orthorhombic Ir6CdAl5 (Cmmm) by PET-MAD-S 1.6 (machine-learned potential) => Voigt–Reuss–Hill shear modulus 119.4 GPa, Young's modulus E in the Hill approximation 301.2 GPa, Poisson's ratio (Voigt–Reuss–Hill average) 0.262, longitudinal acoustic velocity (polycrystalline average) 5.173 km/s, polycrystalline shear wave velocity 2.939 km/s, Debye characteristic temperature from elastic data 403.4 K